Crystal & Space group & Theory & Result \\
\hline
Rh2GaSn & P4/mmm & r2SCAN & ρλ along the worst axis 21.9 ×10⁻¹⁶ Ω m² \\
C4H14Cl2N2O6Zn & C2/c & r2SCAN+rVV10 & mean atoms-in-molecules (AIM) charge on N -1.17 e; mean atoms-in-molecules (AIM) charge on H 0.43 e; mean atoms-in-molecules (AIM) charge on Zn 1.25 e; mean atoms-in-molecules (AIM) charge on C 1.01 e; mean atoms-in-molecules (AIM) charge on O -1.26 e; mean atoms-in-molecules (AIM) charge on Cl -0.69 e \\